Calculated properties

compound, system, functional, remark, result
"hydrogen-passivated (2×1) reconstruction of the silicon (001) surface, outside the reaction site", "reaction Si3H8(g) → Si2H5* + SiH3* (dissociative adsorption; Si2H5 goes to the Ge atom and SiH3 to the Si atom) at the two atoms of one dimer (bare Si and bare Ge), 2.36 nm² cell", ωB97M-V//r2SCAN+rVV10, not checked against measurements, adsorption energy before reaction (negative if bound) -0.76 eV; energy change on going from the separated reactants to the product -2.72 eV
reaction SiHCl(g) → SiH(g) + Cl(g), -, B2GP-PLYP-D3(BJ)//ωB97X-D3(BJ), not checked against measurements, 0 K bond dissociation energy 4.35 eV
wet-etch step in which aqueous OH⁻ breaks the Hf-O bond of the HfO₂ cluster model Hf(OH)₃-OHf(OH)₃, "3 further explicit waters, etchant at 1 mol/L, hydrolysis", ωB97M-V/SMD//B3LYP-D4, "this method missed its lab check; includes the metal's uptake of water; the metal may hold too few waters; forms with a further bridge, which can be much lower, were left out", electronic energy ΔE of the prereaction complex referenced to the free reactants -229.7 kJ mol⁻¹; ΔE‡ for Hf–O cleavage relative to separated reactants -178.5 kJ mol⁻¹; ΔE_elec of the product complex vs. separated reactants -174.3 kJ mol⁻¹
"aqueous conversion of [Ni(C3H3O4)(H2O)4]⁺ (octahedral, triplet, ligand bound by 2 carboxyl O, protonated at carboxyl O) to [Ni(C3H3O4)(H2O)5]⁺ (octahedral, triplet, ligand bound by 1 carboxyl O, protonated at carboxyl O)", "balanced by liquid water; ligand, in any protonation state: malonate", r2SCAN-D4/SMD//B3LYP-D4 with no outer waters, not checked against measurements, "standard Gibbs energy change (ΔG°, 25 °C) -2.0 kJ mol⁻¹"